Calculated properties

Calculations on MgLaYO₄ in I4mm with mBJ yield a computed band gap of 4.15 eV. With SCAN, we obtain for Ta₄VN₅ in P-6m2 (-1.6% biaxial strain parallel to (0001)) a computed band gap of 0.00 eV. With r2SCAN+D3(BJ), we obtain for Au₂CuGe₃ in P-3m1 a computed band gap of 0.00 eV. Calculations on La₂WO₆ in R-3 with GW (G0W0 from PBEsol) yield a computed band gap of 4.73 eV.